The 12 O atoms (those within 4 Å of the defect) at an O vacancy (charge 0; the missing O was bonded to 4 Ga; nearest metals Ga at 1.9 Å, Ga at 1.9 Å, Ga at 2.4 Å, Ga at 2.8 Å and Ga at 3.1 Å) in amorphous In-Ga oxide (In:Ga = 1:5) was studied in DFT-r2SCAN (remark: not checked against measurements; a learned potential made the glass; includes a lasting rearrangement of the glass), where its mean O 1s binding energy shift in the initial-state approximation, relative to the same atoms without the defect equals -0.18 eV.
Within DFT-r2SCAN, the 12 non-hydroxyl O atoms (those within 4 Å of the defect) at interstitial H (charge +1; as a hydroxyl; nearest metals Zn at 2.4 Å, Zn at 2.5 Å, In at 2.6 Å, Ga at 2.6 Å and Ga at 2.8 Å) in amorphous In-Ga-Zn oxide (In:Ga:Zn = 4:1:1) (remark: not checked against measurements; a learned potential made the glass; without the cell's charged background, about 0.2 eV higher per unit of positive charge) is found to have a mean O 1s binding energy shift in the initial-state approximation, relative to the same atoms without the defect of 0.10 eV.
The 12 non-hydroxyl O atoms (those within 4 Å of the defect) at interstitial H (charge -1; as a hydroxyl; nearest metals In at 2.4 Å, In at 2.7 Å, In at 2.7 Å, In at 2.8 Å and Zn at 2.8 Å) in a-In-Zn-O (cation ratio In:Zn = 2:1) was studied in DFT-r2SCAN (remark: not checked against measurements; a learned potential made the glass; the structure isn't a minimum in HSE06; it may ionize in a larger cell; metals trap two of the electrons, and in HSE06 such forms are almost never as stable as charge +1; without the cell's charged background, about 0.2 eV higher per unit of positive charge), where its mean O 1s binding energy shift in the initial-state approximation, relative to the same atoms without the defect equals -0.10 eV.
The 21 non-hydroxyl O atoms (those within 4 Å of the defect) at an O vacancy holding two H (charge +2; as one H on metal and a hydroxyl; the missing O was bonded to 2 In and 2 Ga; nearest metals Ga at 1.9 Å, Ga at 2.4 Å, In at 2.5 Å, In at 3.0 Å and In at 3.4 Å) in amorphous In-Ga-Zn oxide (In:Ga:Zn = 2:3:1) was studied in DFT-r2SCAN (remark: not checked against measurements; a learned potential made the glass; without the cell's charged background, about 0.2 eV higher per unit of positive charge), where its mean O 1s binding energy shift in the initial-state approximation, relative to the same atoms without the defect equals 0.23 eV.
The 17 O atoms (those within 4 Å of the defect) at an O vacancy with one H 2.9 Å away (charge -1; as H on metal; the missing O was bonded to 3 Ga; the metals nearest to the vacant site are Ga at 1.5 Å, Ga at 1.6 Å, Ga at 2.1 Å, Ga at 3.1 Å and Ga at 3.5 Å) in a-Ga-Zn-O (cation ratio Ga:Zn = 5:1) was studied in DFT-r2SCAN (remark: not checked against measurements; a learned potential made the glass; metals trap two of the electrons; without the cell's charged background, about 0.2 eV higher per unit of positive charge), where its mean O 1s binding energy shift in the initial-state approximation, relative to the same atoms without the defect equals -0.17 eV.
Within DFT-r2SCAN, the 14 O atoms (those within 4 Å of the defect) at an O vacancy (charge 0; the missing O was bonded to 3 In; nearest metals In at 1.9 Å, In at 1.9 Å, In at 2.5 Å, In at 3.0 Å and Ga at 3.4 Å) in non-crystalline In–Ga–Zn oxide with [In]:[Ga]:[Zn] = 3:2:1 (remark: not checked against measurements; a learned potential made the glass) is found to have a mean O 1s binding energy shift in the initial-state approximation, relative to the same atoms without the defect of 0.06 eV.
Within DFT-r2SCAN, the 10 O atoms (those within 4 Å of the defect) at an O vacancy (charge +2; the missing O was bonded to 4 Zn; nearest metals Zn at 1.9 Å, Zn at 2.2 Å, Zn at 2.5 Å, Zn at 2.5 Å and Zn at 3.3 Å) in a-In-Zn-O (cation ratio In:Zn = 1:5) (remark: not checked against measurements; a learned potential made the glass; without the cell's charged background, about 0.2 eV higher per unit of positive charge) is found to have a mean O 1s binding energy shift in the initial-state approximation, relative to the same atoms without the defect of 0.37 eV.
Within DFT-r2SCAN, the 12 O atoms (those within 4 Å of the defect) at interstitial H (charge -1; as H on metal; nearest metals Ga at 1.6 Å, Ga at 1.9 Å, Ga at 2.9 Å, Ga at 3.0 Å and Ga at 3.4 Å) in amorphous Ga2O3 (remark: not checked against measurements; a learned potential made the glass; usually not the lowest form at this charge; includes a lasting rearrangement of the glass; without the cell's charged background, about 0.2 eV higher per unit of positive charge) is found to have a mean O 1s binding energy shift in the initial-state approximation, relative to the same atoms without the defect of -0.19 eV.
Within DFT-r2SCAN, the 12 non-hydroxyl O atoms (those within 4 Å of the defect) at interstitial H (charge -1; as a hydroxyl; nearest metals Zn at 2.2 Å, Zn at 2.4 Å, In at 2.5 Å, Zn at 2.7 Å and In at 2.7 Å) in non-crystalline In–Ga–Zn oxide with [In]:[Ga]:[Zn] = 5:1:6 (remark: not checked against measurements; a learned potential made the glass; it may ionize in a larger cell; metals trap two of the electrons, and in HSE06 such forms are almost never as stable as charge +1; without the cell's charged background, about 0.2 eV higher per unit of positive charge) is found to have a mean O 1s binding energy shift in the initial-state approximation, relative to the same atoms without the defect of -0.03 eV.
Within DFT-r2SCAN, the 11 non-hydroxyl O atoms (those within 4 Å of the defect) at interstitial H (charge +1; as a hydroxyl; nearest metals Zn at 2.3 Å, Zn at 2.5 Å, Ga at 2.6 Å, Zn at 2.8 Å and Zn at 2.9 Å) in a-Ga-Zn-O (cation ratio Ga:Zn = 1:2) (remark: not checked against measurements; a learned potential made the glass; without the cell's charged background, about 0.2 eV higher per unit of positive charge) is found to have a mean O 1s binding energy shift in the initial-state approximation, relative to the same atoms without the defect of 0.20 eV.
The 14 O atoms (those within 4 Å of the defect) at an O vacancy with one H 3.7 Å away (charge -1; as H on metal; the missing O was bonded to 1 In and 2 Zn; the metals nearest to the vacant site are In at 1.7 Å, Zn at 1.8 Å, Zn at 1.9 Å, Zn at 2.5 Å and Zn at 3.2 Å) in InGaZnO4 (amorphous, low density, 5.24 g/cm³) was studied in DFT-r2SCAN (remark: not checked against measurements; a learned potential made the glass; metals trap two of the electrons, and in HSE06 such forms are almost never as stable as charge +1; without the cell's charged background, about 0.2 eV higher per unit of positive charge), where its mean O 1s binding energy shift in the initial-state approximation, relative to the same atoms without the defect equals -0.02 eV.